DFT results

| Crystal | Space group | System | Theory | Remark | Result |
|---|---|---|---|---|---|
| Sr₂OS(11-20) surface | R-3m | film thickness 5.9 Å | PBE0@PBE | - | VBM depth below vacuum 5.06 eV |
| Hf₂N₂ClBr | R3m | - | PET-OMat-S+D3(BJ) (machine-learned potential) | - | polycrystalline shear modulus in the Voigt-Reuss-Hill approximation 15.57 GPa; Young's modulus (Voigt–Reuss–Hill average) 42.19 GPa; elastic constant C11 181.1 GPa; elastic constant C12 84.20 GPa; elastic constant C13 11.89 GPa; elastic constant C33 31.75 GPa |
| rock-salt ScN | Fm-3m | Ti substituting for Sc, 12.5% Ti | PBE | - | calculated energy gap between occupied and unoccupied states 0.000 eV |
| Au-Sn compound AuSn₄ | C2/c | neutral H interstitial defect, periodic cell with 30 atoms | r2SCAN+SOC | - | density of states within about 0.4 eV of the Fermi energy 0.354 states/eV per atom |
| Pt-Rh compound Pt₂Rh | - | (0001) film, approximately 14 Å thick, {111} in cubic notation, with gold replacing the outermost platinum | PBEsol | - | calculated E_g 0.00 eV |
| rutile VO₂(100) surface | - | film thickness 4.5 Å | LDA | - | density of states within about 0.2 eV of the Fermi energy 0.949 states/eV per atom |
| In₂Ga₄PAs₅ | Pm | - | SevenNet-l3i5 (machine-learned potential) | - | cell volume per atom 25.1 Å³/atom |
| LaRu₂Si₂ (lanthanum ruthenium silicide) | I4/mmm | neutral Ru vacancy defect, periodic cell with 25 atoms | PBEsol | - | density of states within about 0.4 eV of the Fermi energy 0.563 states/eV per atom |
| Zr₄TeS₃Se₄ | - | sheet | HSE06 | doubtful: it includes the strain energy of another functional's geometry | mixing energy relative to isostructural ZrSSe and ZrTeSe sheets -2.124 meV/atom |
| Pd-Ni compound Pd₂Ni₃ | C2/m | - | LDA | - | cell volume per atom 11.8 Å³/atom |
| zinc-blende AlP(110) surface | - | film thickness 7.8 Å | PBE | - | VBM depth below vacuum 5.77 eV |
| ordered Sn₀.₁Si₀.₄Ge₀.₅ | Cm | neutral Si vacancy defect (site 1 of 2), periodic cell with 30 atoms | PBEsol | - | average outward displacement of the defect's nearest neighbors -0.530 angstrom; largest displacement of a host atom 1.957 angstrom |
| Ti-Co-Cu compound TiCoCu₂ | Pmmm | - | PBEsol | doubtful: it includes the strain energy of another functional's geometry | heat of formation -0.03 eV per atom |
| ordered In₀.₅Ga₀.₅N | - | (11-20) film, about 8 Å thick, orientation given in the ordered crystal's axes, with aluminum in place of the outermost indium | PBE | - | CBM depth below vacuum 4.59 eV |
| Y₂Sc₃N₅ (yttrium scandium nitride) | Immm | - | r2SCAN | - | heat of formation -2.09 eV per atom |
| PtNiGe2 | Pmn21 | (100) surface, 7.2 Å film | r2SCAN+rVV10 | - | work function Φ 4.85 eV |